Simulation summary

At the HSE level, a La_Ca center in Sr2CaTaO6 in P2_1/c (1 in 4) shows an electronic density of states near the Fermi level (within about 0.4 eV) of 0.547 states/eV per atom.
According to HSEsol, HfCo2Ga in P4/mmm (remark: doubtful: the average over energy may be far from the value at the Fermi level itself, and can even change the other way) has an electronic density of states near the Fermi level (within about 0.4 eV) of 0.346 states/eV per atom.
At the HSE level, a Ga_Sn center in Mo6SnSe8 Chevrel phase (1 in 4) (remark: doubtful: the cell isn't fully relaxed) shows an electronic density of states near the Fermi level (within about 0.4 eV) of 0.291 states/eV per atom.
At the rev-vdW-DF2 level, Pd3Te8 in R-3 shows an electronic density of states near the Fermi level (within about 0.4 eV) of 0.531 states/eV per atom.
At the HSEsol level, TaPt in Pmma shows an electronic density of states near the Fermi level (within about 0.4 eV) of 0.612 states/eV per atom.
At the AM05 level, a neutral V_Yb center in C15b YbCu4In (24-atom cell) (remark: doubtful) shows an electronic density of states near the Fermi level (within about 0.4 eV) of 0.488 states/eV per atom.
At the HSE level, Pt3AgCu2Al2 in Pmmm shows an electronic density of states near the Fermi level (within about 0.4 eV) of 0.192 states/eV per atom.
At the HSE level, BaRh2In9 in P6/mmm shows an electronic density of states near the Fermi level (within about 0.4 eV) of 0.212 states/eV per atom.
At the r²SCAN+rVV10 level, Pd2Au3AgIn3 in P-62m shows an electronic density of states near the Fermi level (within about 0.4 eV) of 0.326 states/eV per atom.
According to optB86b-vdW, NiBiTe in Pmn2_1 has an electronic density of states near the Fermi level (within about 0.4 eV) of 0.538 states/eV per atom.
According to GGA-PBEsol, a Mn_Pt center in TaPtCuZn in F-43m (1 in 8) has an electronic density of states near the Fermi level (within about 0.4 eV) of 0.518 states/eV per atom.
According to vdW-DF3-opt2, BaAg2Sn2 in I4/mmm has an electronic density of states near the Fermi level (within about 0.4 eV) of 0.395 states/eV per atom.
At the BEEF-vdW level, In substituting for Ga in Mg6ZnGa in Amm2 (1 in 8) shows an electronic density of states near the Fermi level (within about 0.4 eV) of 0.387 states/eV per atom.
At the BLYP level, a neutral V_Zn center in TiAuZn2 in Fm-3m (32-atom cell) shows an electronic density of states near the Fermi level (within about 0.4 eV) of 0.752 states/eV per atom.
According to r²SCAN, Al substituting for Ga in VFe6Ga in P4/mmm (1 in 4) (remark: doubtful) has an electronic density of states near the Fermi level (within about 0.4 eV) of 0.604 states/eV per atom, a spin polarization ratio near the Fermi energy of -27.21 %, a net spin magnetic moment per cell of 51.84 μ_B and a maximum local spin moment of 2.714 μ_B.
According to N12, Ag3Cu2Pt2 in Fmmm has an electronic density of states near the Fermi level (within about 0.4 eV) of 0.385 states/eV per atom.
According to rVV10, TaMnTe2 in P2_1/c has an electronic density of states near the Fermi level (within about 0.4 eV) of 0.747 states/eV per atom, a Hill shear modulus of 19.34 GPa, a Hill-averaged Young's modulus of 51.38 GPa and a Poisson's ratio (Voigt–Reuss–Hill average) of 0.328.
According to GGA-PBEsol, Al10As3P5Sb2 in Pm has an electronic density of states near the Fermi level (within about 0.4 eV) of 0.292 states/eV per atom and an energy of mixing ΔE_mix (reference states: Al5As4Sb and Al5P4Sb, both in space group R-3m) of 8.165 meV/atom.
At the GGA-PBEsol level, a Pb_Ag center in CaYAgCu in F-43m (1 in 8) shows an electronic density of states near the Fermi level (within about 0.4 eV) of 0.660 states/eV per atom.
According to r²SCAN+D3(BJ)-ATM, a neutral Cu vacancy in HfPdCu in P4/nmm (24-atom cell) has an electronic density of states near the Fermi level (within about 0.4 eV) of 0.350 states/eV per atom.
According to HISS, La substituting for U in UReB3 in P63/mmc (1 in 6) has an electronic density of states near the Fermi level (within about 0.4 eV) of 0.225 states/eV per atom.
At the r²SCAN level, Ti6Fe2Co3Ir in I4mm (remark: doubtful) shows an electronic density of states near the Fermi level (within about 0.4 eV) of 0.558 states/eV per atom, a spin polarization ratio near the Fermi energy of 50.92 % and a maximum local spin moment of 1.571 μ_B.
According to GGA-PBEsol, a Mn_Co center in CoPtNi2Al4 in P4mm (1 in 4) has an electronic density of states near the Fermi level (within about 0.4 eV) of 0.466 states/eV per atom and a spin polarization ratio near the Fermi energy of 0.76 %.
At the OFR2 level, a Cd_Mg center (next to 3 Ca, 1 Mg and 12 Zn) in CaMg3Zn8 in Cm (1 in 9) shows an electronic density of states near the Fermi level (within about 0.4 eV) of 0.303 states/eV per atom.